First-principles data

compound & symmetry & method & remark & E$_{mix}$ (ref. In$_2$O$_3$ and Ga$_2$O$_3$, both R$\bar{3}$c) [meV atom⁻¹] \\
\hline
InGaO$_3$ & R3c & HSEsol & doubtful: it includes the strain energy of another functional's geometry & 23.75 \\